Computed values

Task: estimate the PBE+D3(BJ) result for ReSSe in R3m.
Answer: c13 37.99 GPa, c33 62.84 GPa, c44 10.52 GPa and isotropic Poisson ratio (VRH) 0.290